r2SCAN+rVV10 predicts that one Kr atom in amorphous Si46N32C26H28 (SiCN:H, [H] = 21 at.%) (static, min.-energy site, 1 cell, d(center–nearest atom) = 2.22 Å in pristine glass, min. contact d(Kr···H) = 2.28 Å) (remark: the glass is a bond-switching model) has a Bader charge of Kr of 0.00 e, a largest displacement of an atom of the glass of 0.29 Å and a strain energy of the glass of 0.10 eV.
r2SCAN+rVV10 gives one Kr atom in SiO2 with an amorphous structure (static, min.-energy site, 1 cell, d(center–nearest atom) = 3.09 Å in pristine glass, min. contact d(Kr···O) = 3.16 Å) (remark: a learned potential made the glass) a Bader charge of Kr of 0.01 e, a largest displacement of an atom of the glass of 0.08 Å and a strain energy of the glass of 0.01 eV.